First-principles data

When Cs3Rb2AuBiSb (No. 160) is calculated with HSE06, the ΔEf is -0.5 eV per atom.
We ran LDA on TiNbNiSi3 (No. 38) (remark: doubtful: it includes the strain energy of another functional's geometry) and found that its ΔEf is -0.5 eV per atom.
When RuPdGe2Si2 (No. 166) is calculated with PBEsol, the ΔEf is -0.2 eV per atom.
When Cu2HgTiSeTe3 (No. 8) is calculated with SevenNet-0 (machine-learned potential), the ΔEf is -0.3 eV per atom.
We ran WC on NbMoF6 (No. 225) (remark: doubtful: it includes the strain energy of another functional's geometry) and found that its ΔEf is -2.4 eV per atom.
We ran HSE06 on Al2Ga2N3As (No. 156) (remark: doubtful: it includes the strain energy of another functional's geometry) and found that its ΔEf is -0.6 eV per atom.
When KMn4As3 (P4/mmm) is calculated with PBEsol, the ΔEf is -0.2 eV per atom.
When MgZnHg2SeTe3 (No. 38) is calculated with PBEsol, the ΔEf is -0.4 eV per atom.
When wurtzite CdS (P63mc) is calculated with HSE06, the ΔEf is -0.7 eV per atom. As measured, it has a formation enthalpy of -161.9 kJ/mol (hexagonal).
We ran MS2 on Sn3GeSi10 (No. 160) (remark: doubtful: it includes the strain energy of another functional's geometry) and found that its ΔEf is 0.1 eV per atom.
When Si3CGe2 (P-4m2) is calculated with PBEsol+D3(BJ) (remark: doubtful: it includes the strain energy of another functional's geometry), the ΔEf is 0.3 eV per atom.
When Sn2GeTe6 (P-3m1) is calculated with r2SCAN+rVV10, the ΔEf is -0.1 eV per atom.
When Ta4IrCd3 (Pmmm) is calculated with SevenNet-0 (machine-learned potential) (remark: doubtful: it relaxed to a cell whose proportions differ from the given one's by over 8%), the ΔEf is 0.1 eV per atom.
When ZrRhPdCu (Pmmm) is calculated with LDA, the ΔEf is -0.7 eV per atom.
When CsCuBr3 (cesium copper tribromide) (No. 139) is calculated with PBEsol, the ΔEf is -1.1 eV per atom.
We ran SevenNet-l3i5 (machine-learned potential) on RbKNaAs (No. 186) and found that its ΔEf is -0.4 eV per atom.
We ran LAK on Ta2Pt3 (No. 71) (remark: doubtful: it includes the strain energy of another functional's geometry) and found that its ΔEf is -0.7 eV per atom.
We ran r2SCAN-L on Ti3Nb3Ir2 (No. 25) and found that its ΔEf is -0.5 eV per atom.
When ordered Cd0.25Zn0.75Se (No. 121) is calculated with PET-MAD-S 1.6 (machine-learned potential), the ΔEf is -0.8 eV per atom.
When Pb2SnS2Te (No. 139) is calculated with r2SCAN, the ΔEf is -0.5 eV per atom.
We ran PBEsol on Cr2ZnN (No. 194) and found that its ΔEf is -0.3 eV per atom.
When VCu2 (No. 71) is calculated with PBEsol, the ΔEf is 0.1 eV per atom.
We ran PBEsol on GeSb3 (No. 166) and found that its ΔEf is 0.1 eV per atom.
We ran r2SCAN-L on Na2AlBSe4 (No. 82) and found that its ΔEf is -0.9 eV per atom.